First-principles data

Boltzmann equation in the hybrid HSE06 gives Cu2Ta4O11 (C2/c) (temperature: 300) a κ_l,avg (HSE06, T = 300 K) of 2.69 W/m·K, a HSE06 average phonon linewidth-to-frequency ratio at 300 K of 2.9 % and a relative coherence contribution to the lattice thermal conductivity at 300 K (BTE, HSE06) of 24.54 %. Boltzmann equation in the hybrid HSE06 gives Mg₂BeTa₆O₁₁ (P3m1) (temperature: 300) a κ_l,avg (HSE06, T = 300 K) of 5.7 W/m·K, a lowest directional lattice thermal conductivity at 300 K from the Boltzmann transport equation with HSE06 of 4.81 W/m·K, a ratio of maximum to minimum directional lattice thermal conductivity at 300 K from the Boltzmann transport equation with HSE06 of 1.27, a mean frequency-normalised phonon linewidth at 300 K from HSE06 Boltzmann transport of 1.98 % and a relative coherence contribution to the lattice thermal conductivity at 300 K (BTE, HSE06) of 4.91 %. Boltzmann equation in the hybrid HSE06 gives Cs₆Cu₂Si₂Te₇Se (Cm) (temperature: 300) a κ_l,avg (HSE06, T = 300 K) of 0.23 W/m·K, a lowest directional lattice thermal conductivity at 300 K from the Boltzmann transport equation with HSE06 of 0.16 W/m·K, a ratio of maximum to minimum directional lattice thermal conductivity at 300 K from the Boltzmann transport equation with HSE06 of 2.18, a mean frequency-normalised phonon linewidth at 300 K from HSE06 Boltzmann transport of 7.12 % and a relative coherence contribution to the lattice thermal conductivity at 300 K (BTE, HSE06) of 37.41 %. Boltzmann equation in the hybrid HSE06 gives TiSnO4 (I-4m2) (temperature: 300) a κ_l,avg (HSE06, T = 300 K) of 8.7 W/m·K, a lowest directional lattice thermal conductivity at 300 K from the Boltzmann transport equation with HSE06 of 5.32 W/m·K, a ratio of maximum to minimum directional lattice thermal conductivity at 300 K from the Boltzmann transport equation with HSE06 of 1.94, a mean frequency-normalised phonon linewidth at 300 K from HSE06 Boltzmann transport of 3.45 % and a relative coherence contribution to the lattice thermal conductivity at 300 K (BTE, HSE06) of 5.27 %. Boltzmann equation in the hybrid HSE06 gives CuAlSi₂As₄ (I4̄) (temperature: 300) a κ_l,avg (HSE06, T = 300 K) of 29.0 W/m·K, a lowest directional lattice thermal conductivity at 300 K from the Boltzmann transport equation with HSE06 of 26.92 W/m·K, a ratio of maximum to minimum directional lattice thermal conductivity at 300 K from the Boltzmann transport equation with HSE06 of 1.12, a mean frequency-normalised phonon linewidth at 300 K from HSE06 Boltzmann transport of 0.51 % and a relative coherence contribution to the lattice thermal conductivity at 300 K (BTE, HSE06) of 0.36 %. Boltzmann equation in the hybrid HSE06 gives Cs₄Sr₄(AsO₃)₃(BO₃) (R3) (temperature: 300) a κ_l,avg (HSE06, T = 300 K) of 0.51 W/m·K, a lowest directional lattice thermal conductivity at 300 K from the Boltzmann transport equation with HSE06 of 0.48 W/m·K, a ratio of maximum to minimum directional lattice thermal conductivity at 300 K from the Boltzmann transport equation with HSE06 of 1.08, a mean frequency-normalised phonon linewidth at 300 K from HSE06 Boltzmann transport of 6.63 % and a relative coherence contribution to the lattice thermal conductivity at 300 K (BTE, HSE06) of 47.45 %. Boltzmann equation in the hybrid HSE06 gives WTe₇O₂₄ (R3̄) (temperature: 300) a κ_l,avg (HSE06, T = 300 K) of 38.7 W/m·K, a lowest directional lattice thermal conductivity at 300 K from the Boltzmann transport equation with HSE06 of 33.14 W/m·K, a ratio of maximum to minimum directional lattice thermal conductivity at 300 K from the Boltzmann transport equation with HSE06 of 1.50 and a mean frequency-normalised phonon linewidth at 300 K from HSE06 Boltzmann transport of 0.80 %. Boltzmann equation in the hybrid HSE06 gives ordered Ge₀.₂₅Si₀.₇₅ (I4̄2d) (temperature: 300) a κ_l,avg (HSE06, T = 300 K) of 71.9 W/m·K, a lowest directional lattice thermal conductivity at 300 K from the Boltzmann transport equation with HSE06 of 67.82 W/m·K, a ratio of maximum to minimum directional lattice thermal conductivity at 300 K from the Boltzmann transport equation with HSE06 of 1.09, a mean frequency-normalised phonon linewidth at 300 K from HSE06 Boltzmann transport of 0.33 % and a relative coherence contribution to the lattice thermal conductivity at 300 K (BTE, HSE06) of 0.33 %. As measured, Ge0.25Si0.75 (alloy, amorphous) has a thermal conductivity of 0.76 W/(m K) (298 K, sputtered film, out-of-plane).